DFT results

Ca4AgAuN in Cmcm; DFT (r2SCAN); mean atomic volume: 25 Å3/atom
Cs3Ga2S4 in C2/c; r²SCAN+rVV10; mean atomic volume: 32 Å3/atom